First-principles data

When Li3Ga [Fm-3m] (-3.6% biaxial strain in the (110) plane, other dimensions held) is calculated with LDA, the DOS within ~0.2 eV of EF is 0.363 states/eV per atom, the ⟨vF⟩ is 8.466 10⁵ m/s, the strain energy is 11.49 meV/atom and the average in-plane stress (σxx + σyy)/2 (tensile > 0) is -3.760 GPa.
We ran HSE06 on Ba₃La [Cmmm, orthorhombic] and found that its DOS within ~0.2 eV of EF is 1.060 states/eV per atom, its G_VRH is 7.22 GPa, its isotropic Young's modulus in the Voigt–Reuss–Hill (VRH) scheme is 17.91 GPa, its Poisson's ratio (Voigt–Reuss–Hill average) is 0.240, its longitudinal wave velocity of the polycrystalline aggregate is 2.291 km s⁻¹ and its shear sound speed (polycrystalline) is 1.340 km s⁻¹.
When Cu₂Pd [C2/m, monoclinic] (-1.2% strain applied along the [100] axis) is calculated with HSE06, the DOS within ~0.2 eV of EF is 0.202 states/eV per atom, the strain energy is 0.429 meV/atom and the uniaxial stress (tension positive) is -0.718 GPa.
When Sn2Si2CGe3 [Amm2] (at 4 GPa) is calculated with PBEsol, the DOS within ~0.2 eV of EF is 0.171 states/eV per atom.
We ran HSEsol on NiPdPt₈ [P4/m, tetragonal] (+1.6% (001) biaxial strain, out-of-plane dimension fixed) and found that its DOS within ~0.2 eV of EF is 0.512 states/eV per atom, its spin polarization P close to the Fermi level is -36.36 % and its maximum site-projected spin moment is 1.457 μB.
We ran PBEsol on Hf₃N₄Sc [Cmmm, orthorhombic] and found that its DOS within ~0.2 eV of EF is 0.271 states/eV per atom.
When AlBa₂Ca [P4/mmm, tetragonal] (fixed Sr₂CaAl cell) is calculated with PBEsol, the DOS within ~0.2 eV of EF is 0.855 states/eV per atom, the free-carrier plasma energy averaged over all directions is 2.722 eV, the ab-plane unscreened plasma frequency is 3.092 eV, the ħω_p,c is 1.761 eV, the direction-averaged resistivity scaling figure of merit (ρ0λ) is 30.59 10⁻¹⁶ Ω m² and the resistivity–mean free path product in the basal plane is 23.92 10⁻¹⁶ Ω m².
We ran MS2 on FeNb₂ [P3̄m1, trigonal] and found that its DOS within ~0.2 eV of EF is 0.488 states/eV per atom.
When CNSc₄ [P2/m, monoclinic] is calculated with PBEsol, the DOS within ~0.2 eV of EF is 0.969 states/eV per atom, the free-carrier plasma energy averaged over all directions is 3.001 eV and the direction-averaged resistivity scaling figure of merit (ρ0λ) is 13.36 10⁻¹⁶ Ω m².
We ran N12 on CuPdSc [Cmcm, orthorhombic] and found that its DOS within ~0.2 eV of EF is 0.719 states/eV per atom.
When BeSn₂Te₄Zn [C2/m, monoclinic] is calculated with PBEsol, the DOS within ~0.2 eV of EF is 0.294 states/eV per atom.
When Hf₃MgN₄ [Pm3̄m, cubic] is calculated with PBEsol, the DOS within ~0.2 eV of EF is 0.150 states/eV per atom, the G_VRH is 190.6 GPa, the isotropic Young's modulus in the Voigt–Reuss–Hill (VRH) scheme is 459.2 GPa, the elastic tensor component C11 is 565.0 GPa, the elastic tensor component C12 is 106.0 GPa and the elastic tensor component C44 is 168.3 GPa.